Within PBE, orthorhombic Lu₂Co₃Si₅ (lutetium cobalt silicide) [Ibam] is found to have a magnetic moment per atom of 0.0 μB per atom. HfVSe4 [P-3m1] (+2% biaxial strain in the (0001) plane) was studied in PBE+D3(BJ), where its magnetic moment per atom equals 0.2 μB per atom. cubic CsMoIn₂F₆ (cesium molybdenum indium fluoride) [Fm-3m] was studied in r²SCAN, where its magnetic moment per atom equals 0.3 μB per atom. Within PBEsol, orthorhombic HfWTi₂O₈ (hafnium tungsten titanium oxide) [Pmmm] (+0.8% biaxial strain in the (001) plane) (remark: doubtful) is found to have a magnetic moment per atom of 0.1 μB per atom. Within r²SCAN, tetragonal V₂AsO₅ [I4₁/amd] is found to have a magnetic moment per atom of 0.6 μB per atom. Within r²SCAN, tetragonal intermetallic Fe₂Mn [I4/mmm] is found to have a magnetic moment per atom of 2.6 μB per atom. orthorhombic CuInF₄ (copper indium fluoride) [Cmmm] (+5.4% shear strain between [010] and [100]) was studied in PBE+U, where its magnetic moment per atom equals 0.0 μB per atom. tetragonal intermetallic MnCo₆Pt [P4/mmm] (-0.75% biaxial strain in the (100) plane) was studied in PBE+rVV10L, where its magnetic moment per atom equals 1.2 μB per atom. Within r2SCAN+rVV10, CoCu [Cmmm] is found to have a magnetic moment per atom of 0.9 μB per atom. Within r²SCAN, zinc blende MnAs is found to have a magnetic moment per atom of 2.0 μB per atom. Measurements on MnAs (NiAs type, P63/mmc) find a saturation moment per atom of 1.7 μB (0 K). Within PBEsol, Pb2ZnReO6 [Fm-3m] (on the lattice of Ba2ZnReO6) is found to have a magnetic moment per atom of 0.0 μB per atom. Within PBEsol, an ultrathin sheet of RuFeCl₆ (ruthenium iron chloride) is found to have a magnetic moment per atom of 0.5 μB per atom. Within PBEsol, FeNi5 [P-3m1] (at 4 GPa) is found to have a magnetic moment per atom of 1.0 μB per atom. orthorhombic GdScO₃ (gadolinium scandium oxide) [Pnma] was studied in MS2, where its magnetic moment per atom equals 1.4 μB per atom. Within PBEsol, cubic intermetallic CoFe [Fd-3m] (remark: doubtful) is found to have a magnetic moment per atom of 1.8 μB per atom. When CoFe (ordered CsCl type, Pm-3m) is measured, the saturation moment per atom is 2.5 μB (298 K, atomically ordered, approximate value). monoclinic KFe₂O₃ (potassium iron oxide) [C2/m] was studied in PBE+U, where its magnetic moment per atom equals 0.2 μB per atom. Within PBE, monoclinic VMoS₄ (vanadium molybdenum sulfide) [P2₁/c] (at 5 GPa) is found to have a magnetic moment per atom of 0.5 μB per atom. cubic HfNiGe (hafnium nickel germanide) [F-43m] (on the lattice of HfNiSn) was studied in LAK, where its magnetic moment per atom equals 0.0 μB per atom. SbFeO2F2 [C2/c] (at 4 GPa) was studied in LDA, where its magnetic moment per atom equals 0.0 μB per atom. orthorhombic MnSnO₄ (manganese tin oxide) [Cmmm] was studied in revPBE, where its magnetic moment per atom equals 0.5 μB per atom. cubic intermetallic HfFe₂ [Fd-3m] (spins alternating (001) planes) was studied in r²SCAN, where its magnetic moment per atom equals 0.0 μB per atom. Experiment gives HfFe2 (MgCu2 type, Fd-3m) a saturation moment per atom of 0.973 μB. wolframite NiWO₄ (-1% biaxial strain in the (100) plane) was studied in PBEsol, where its magnetic moment per atom equals 0.3 μB per atom. rhombohedral GdInN₂ (gadolinium indium nitride) [R-3m] (+2% biaxial strain in the (0001) plane) was studied in WC, where its magnetic moment per atom equals 1.8 μB per atom. Within r²SCAN, orthorhombic intermetallic TiCuAl₂ [Imm2] is found to have a magnetic moment per atom of 0.3 μB per atom. CoNi2Al [R-3m] (on the lattice of CoCu2Al) was studied in LDA, where its magnetic moment per atom equals 0.6 μB per atom. orthorhombic HfNb₂VO₈ (hafnium niobium vanadium oxide) [Cmmm] (+1.6% uniaxial strain along [001], other dimensions held) was studied in r²SCAN, where its magnetic moment per atom equals 0.2 μB per atom. Within PBE+U, orthorhombic Gd₃Pd₄Si₄ (gadolinium palladium silicide) [Immm] is found to have a magnetic moment per atom of 2.0 μB per atom. Within r²SCAN, triclinic FeCoV₂O₆ (iron cobalt vanadium oxide) [P-1] is found to have a magnetic moment per atom of 0.1 μB per atom. Within LDA, Heusler Ni2MnSn [Fm-3m] is found to have a magnetic moment per atom of 0.9 μB per atom. When it is measured, the saturation moment per atom is 1.05 μB (L21, spontaneous magnetisation at 4.2 or 5 K). FePd3 [Pm-3m] (on the lattice of FeNi3) was studied in revPBE, where its magnetic moment per atom equals 1.0 μB per atom. Experimentally, unstrained FePd3 (Cu3Au type, Pm-3m) has a saturation moment per atom of 1.1 μB (atomically ordered, low temperature). Within r²SCAN, tetragonal intermetallic MnFeNi [I4mm] (+2.25% uniaxial strain along [001]) (remark: not the ground state) is found to have a magnetic moment per atom of 2.2 μB per atom. trigonal V₂S₂SeTe [P3m1] was studied in PBE+D3(BJ), where its magnetic moment per atom equals 0.3 μB per atom.